A neutral H interstitial in K2MgC2O6 (R-3m) (33-atom cell) was studied in sX-LDA, where its calculated electronic gap between occupied and empty levels equals 3.021 eV, its M_tot per cell equals 1 μ_B and its largest atomic spin magnetic moment equals 0.400 μ_B.